{"compound": "CrPd6Au", "space_group": "P4/mmm", "method": "r2SCAN meta-GGA", "magnitude of the spin contribution to the chromium magnetic moment in the presence of SOC [μ_B]": 3.24, "spin contribution to the total magnetic moment with SOC [μB per formula unit]": 0.00}
{"compound": "Bi1 Ni2 O6 Sc1", "space_group": "#146", "method": "r2SCAN+U", "magnitude of the spin contribution to the nickel magnetic moment in the presence of SOC [μ_B]": 1.67}
{"compound": "Rb2Co2PtS4", "space_group": "Fmmm", "method": "r2SCAN meta-GGA", "magnitude of the spin contribution to the cobalt magnetic moment in the presence of SOC [μ_B]": 1.11}
{"compound": "CoTa2F12", "space_group": "P-1", "method": "r2SCAN+U+rVV10", "magnitude of the spin contribution to the cobalt magnetic moment in the presence of SOC [μ_B]": 2.65, "spin contribution to the total magnetic moment with SOC [μB per formula unit]": 3.00}
{"compound": "Gd1 P2 S6 Tl1", "space_group": "#4", "method": "r2SCAN+rVV10", "magnitude of the spin contribution to the gadolinium magnetic moment in the presence of SOC [μ_B]": 6.97, "spin contribution to the total magnetic moment with SOC [μB per formula unit]": 6.97}
{"compound": "Cs3 Np3 S8 Zr1", "space_group": "#166", "method": "r2SCAN+rVV10", "magnitude of the spin contribution to the neptunium magnetic moment in the presence of SOC [μ_B]": 3.44, "spin contribution to the total magnetic moment with SOC [μB per formula unit]": 11.60}
{"compound": "B1 Co6 Hf2", "space_group": "#225", "method": "r2SCAN meta-GGA", "magnitude of the spin contribution to the hafnium magnetic moment in the presence of SOC [μ_B]": 0.19, "magnitude of the spin contribution to the cobalt magnetic moment in the presence of SOC [μ_B]": 0.70, "spin contribution to the total magnetic moment with SOC [μB per formula unit]": 2.93}
{"compound": "Pd3 Pt1 Ti2", "space_group": "#65", "method": "r2SCAN meta-GGA", "magnitude of the spin contribution to the titanium magnetic moment in the presence of SOC [μ_B]": 0.50, "spin contribution to the total magnetic moment with SOC [μB per formula unit]": 1.23}
{"compound": "SrIn2UBr8", "space_group": "P-1", "method": "r2SCAN+U", "magnitude of the spin contribution to the uranium magnetic moment in the presence of SOC [μ_B]": 1.85, "spin contribution to the total magnetic moment with SOC [μB per formula unit]": 1.90}
{"compound": "Np1 O3 Ra1", "space_group": "#74", "method": "r2SCAN+U", "magnitude of the spin contribution to the neptunium magnetic moment in the presence of SOC [μ_B]": 2.48}
{"compound": "U2Ni3CuSi4", "space_group": "P-4m2", "method": "r2SCAN meta-GGA", "magnitude of the spin contribution to the uranium magnetic moment in the presence of SOC [μ_B]": 1.98}
{"compound": "Cs1 Pt1 Se3 U1", "space_group": "#63", "method": "r2SCAN+rVV10", "magnitude of the spin contribution to the uranium magnetic moment in the presence of SOC [μ_B]": 1.63}
{"compound": "Fe3Pt2", "space_group": "P4/mmm", "method": "r2SCAN meta-GGA", "magnitude of the spin contribution to the platinum magnetic moment in the presence of SOC [μ_B]": 0.43, "spin contribution to the total magnetic moment with SOC [μB per formula unit]": 9.99}
{"compound": "Al1 Au5 Mn1", "space_group": "#123", "method": "r2SCAN meta-GGA", "magnitude of the spin contribution to the manganese magnetic moment in the presence of SOC [μ_B]": 4.41}
{"compound": "Ba2 Cu2 La1 O7 Tl1", "space_group": "#25", "method": "r2SCAN+U", "magnitude of the spin contribution to the copper magnetic moment in the presence of SOC [μ_B]": 0.58}
{"compound": "CsEuZnTe3", "space_group": "Cmcm", "method": "r2SCAN+rVV10", "magnitude of the spin contribution to the europium magnetic moment in the presence of SOC [μ_B]": 6.55}
{"compound": "Ba4NpTa3O12", "space_group": "Im-3m", "method": "r2SCAN+U", "magnitude of the spin contribution to the neptunium magnetic moment in the presence of SOC [μ_B]": 2.48}
{"compound": "Na3LiCuTeO6", "space_group": "C2", "method": "r2SCAN meta-GGA", "magnitude of the spin contribution to the copper magnetic moment in the presence of SOC [μ_B]": 0.67, "spin contribution to the total magnetic moment with SOC [μB per formula unit]": 1.00}
{"compound": "ScZrPdAu", "space_group": "Pmm2", "method": "r2SCAN meta-GGA", "magnitude of the spin contribution to the zirconium magnetic moment in the presence of SOC [μ_B]": 0.39}
{"compound": "La1 N4 Pu2", "space_group": "#36", "method": "r2SCAN meta-GGA", "magnitude of the spin contribution to the nitrogen magnetic moment in the presence of SOC [μ_B]": 0.17, "spin contribution to the total magnetic moment with SOC [μB per formula unit]": 6.73}
{"compound": "Fe5 Ga1 Ir6", "space_group": "#65", "method": "r2SCAN meta-GGA", "magnitude of the spin contribution to the iron magnetic moment in the presence of SOC [μ_B]": 3.35, "magnitude of the spin contribution to the iridium magnetic moment in the presence of SOC [μ_B]": 0.15}
{"compound": "Co2 Ir1 Ni9", "space_group": "#123", "method": "r2SCAN meta-GGA", "magnitude of the spin contribution to the cobalt magnetic moment in the presence of SOC [μ_B]": 2.05, "magnitude of the spin contribution to the iridium magnetic moment in the presence of SOC [μ_B]": 0.71, "spin contribution to the total magnetic moment with SOC [μB per formula unit]": 11.43}
{"compound": "HfMn4Ga", "space_group": "F-43m", "method": "r2SCAN meta-GGA", "magnitude of the spin contribution to the manganese magnetic moment in the presence of SOC [μ_B]": 2.72}
{"compound": "Bi1 Gd1 O2 Y1", "space_group": "#107", "method": "r2SCAN meta-GGA", "magnitude of the spin contribution to the gadolinium magnetic moment in the presence of SOC [μ_B]": 6.82}
{"compound": "FeNi5Ir6", "space_group": "Immm", "method": "r2SCAN meta-GGA", "magnitude of the spin contribution to the iron magnetic moment in the presence of SOC [μ_B]": 3.04, "spin contribution to the total magnetic moment with SOC [μB per formula unit]": 1.95}
{"compound": "Co1 Ga1 Hf1 Ir1", "space_group": "#216", "method": "r2SCAN meta-GGA", "magnitude of the spin contribution to the cobalt magnetic moment in the presence of SOC [μ_B]": 1.48}
{"compound": "Fr2CeCuCl6", "space_group": "Fm-3m", "method": "r2SCAN+U", "magnitude of the spin contribution to the cerium magnetic moment in the presence of SOC [μ_B]": 0.99, "spin contribution to the total magnetic moment with SOC [μB per formula unit]": 0.99}
{"compound": "Co2 Pt3 Zn1", "space_group": "#123", "method": "r2SCAN meta-GGA", "magnitude of the spin contribution to the cobalt magnetic moment in the presence of SOC [μ_B]": 2.23, "spin contribution to the total magnetic moment with SOC [μB per formula unit]": 4.99}
{"compound": "CrVTe4", "space_group": "C2/m", "method": "r2SCAN+rVV10", "magnitude of the spin contribution to the chromium magnetic moment in the presence of SOC [μ_B]": 2.98, "magnitude of the spin contribution to the vanadium magnetic moment in the presence of SOC [μ_B]": 1.63, "magnitude of the spin contribution to the tellurium magnetic moment in the presence of SOC [μ_B]": 0.17, "spin contribution to the total magnetic moment with SOC [μB per formula unit]": 3.92}
{"compound": "Am3 As1 Se2", "space_group": "#71", "method": "r2SCAN+rVV10", "magnitude of the spin contribution to the americium magnetic moment in the presence of SOC [μ_B]": 6.11, "magnitude of the spin contribution to the arsenic magnetic moment in the presence of SOC [μ_B]": 0.17, "spin contribution to the total magnetic moment with SOC [μB per formula unit]": 19.55}
{"compound": "Ir1 Ni1", "space_group": "#51", "method": "r2SCAN meta-GGA", "magnitude of the spin contribution to the nickel magnetic moment in the presence of SOC [μ_B]": 0.00}
{"compound": "Bi1 Np2 O9 Rb3", "space_group": "#164", "method": "r2SCAN meta-GGA", "magnitude of the spin contribution to the neptunium magnetic moment in the presence of SOC [μ_B]": 0.99}